Calculated properties

CsBiSe2 (R-3m) / r2SCAN+rVV10 / density ρ 6.19 g/cm3 / ΔE vs. competing phases -27 meV per atom / cohesive energy per atom 3.11 eV per atom
rhombohedral thallium monoselenide (TlSe) (R-3m) / DFT (r2SCAN) / formation enthalpy -0.34 eV per atom; vs experiment: TlSe (I4/mcm): formation enthalpy = -14.57 kcal/mol, or -0.3159 eV/atom (298 K)
YbPdAl (Pnma) / DFT (r2SCAN) / calculated energy band gap 0.00 eV
orthorhombic Na2FeInO4 (Pmm2) / DFT (r2SCAN) / calculated lowest direct bandgap 1.90 eV
hexagonal HgO (P3121), start: r²SCAN / G0W0 from r2SCAN / minimum direct G0W0 band gap (r2SCAN starting point) 2.66 eV / lowest direct bandgap relative to the fundamental bandgap (one-shot GW from r2SCAN) 0.13 eV
cubic zirconium monogermanide (ZrGe) (Fm-3m), element: Ge / PBEsol, harmonic / minimum PBEsol ω_opt at Γ (< 0 if imaginary) 252 cm⁻¹ / PBEsol wavenumber of the highest mode at q = 0 with no LO-TO correction 252 cm⁻¹ / minimum phonon wavenumber over wave vectors that double the unit cell (DFT-PBEsol, negative when imaginary) 98 cm⁻¹ / largest imaginary phonon frequency from PBEsol (shown as negative, 0 if none) 0 cm⁻¹ / maximum lattice vibrational frequency at the PBEsol level 252 cm⁻¹ / ⟨ωph⟩ from PBEsol 181 cm⁻¹
hexagonal Sc2CBr (P6_3/mmc) / DFT (r2SCAN) / density ρ 4.45 g/cm3 / cohesive energy per atom 5.44 eV per atom / Fermi-level density of states 0.566 per eV per atom
rock-salt CaTe (Fm-3m) / hybrid DFT (HSE06) / magnetization M 0.00 Bohr magnetons per atom
Ca2MnZnSb2F2 (Pccm) / DFT (r2SCAN) / calculated energy band gap 0.94 eV
hexagonal ScAuGe (P6_3mc) / DFT (r2SCAN) / width of the photon-energy range with indefinite permittivity 0.00 eV / C* (CIE L*C*h) 3 / CIE 1976 lightness (L*) 78 / colour coordinate a* -1 / colour coordinate b* -3 / solar absorptance αs (flat surface) 49 %
monoclinic oxovanadium(IV) hydroxide (VO(OH)2) (C2/c) / r2SCAN+D4 / density ρ 3.34 g/cm3; vs experiment: density = 3.24 g/cm³ (duttonite, calculated from X-ray cell)
hexagonal BaAuBi (P6_3/mmc) / r2SCAN+rVV10 / magnetization M 0.00 Bohr magnetons per atom